Calculated properties

We ran DFT-r2SCAN on YGeF7 (P21) and found that its F rms displacement from equilibrium along a, ⟨u_a²⟩^(1/2), at 298 K is 0.124 angstrom, its rms displacement of F along the b axis at 298 K is 0.127 angstrom and its F c-axis RMS displacement at 298 K is 0.104 angstrom.
When orthorhombic zinc monoantimonide (No. 61) is calculated with DFT-r2SCAN, the Zn rms displacement from equilibrium along a, ⟨u_a²⟩^(1/2), at 298 K is 0.132 angstrom, the rms displacement of Zn along the b axis at 298 K is 0.118 angstrom, the Zn c-axis RMS displacement at 298 K is 0.121 angstrom, the Sb rms displacement from equilibrium along a, ⟨u_a²⟩^(1/2), at 298 K is 0.094 angstrom, the rms displacement of Sb along the b axis at 298 K is 0.099 angstrom and the Sb c-axis RMS displacement at 298 K is 0.102 angstrom.